Computed values

formula; symmetry; system; theory; volume [Å3/atom]
GaAlO3; I4/mcm; -; LDA; 9
InGa7PAs7; Cm; +1% biaxial strain in the (001) plane; MACE-MPA-0+D3(BJ) (machine-learned potential); 24